{"compound": "addition WO2Cl2(g) + BCl3(g) → WO(BCl2O)Cl3(g)", "method": "ωB97X-D3(BJ)", "net charge on the W atom in reactant 1 by Hirshfeld partitioning [e]": 0.78, "length of the boron–chlorine bond that reacts in the second reactant [Å]": 1.74, "B–Cl Mayer bond order in the second reactant (reacting bond)": 1.33, "Hirshfeld partial charge on the B atom of the second reactant [e]": 0.16}
{"compound": "addition WOCl4(g) + CH3OH(g) → W(CH3O)(OH)Cl4(g)", "method": "ωB97X-D3(BJ)", "net charge on the W atom in reactant 1 by Hirshfeld partitioning [e]": 0.69, "length of the hydrogen–oxygen bond that reacts in the second reactant [Å]": 0.96, "H–O Mayer bond order in the second reactant (reacting bond)": 0.98}
{"compound": "the gas-phase addition WOCl4 + NH3 → W(NH2)(OH)Cl4", "method": "ωB97X-D3(BJ)", "net charge on the W atom in reactant 1 by Hirshfeld partitioning [e]": 0.69, "length of the hydrogen–nitrogen bond that reacts in the second reactant [Å]": 1.01, "H–N Mayer bond order in the second reactant (reacting bond)": 1.00}
{"compound": "addition WO2Cl2(g) + Si2H6(g) → WO(SiH3O)(SiH3)Cl2(g)", "method": "ωB97X-D3(BJ)", "net charge on the W atom in reactant 1 by Hirshfeld partitioning [e]": 0.78, "bond length r(Si–Si) for the reacting bond of reactant 2 [Å]": 2.33, "Si-Si Mayer bond order (reacting bond, second reactant)": 0.95, "Hirshfeld stockholder charge on the Si atom where the second reactant reacts [e]": 0.2}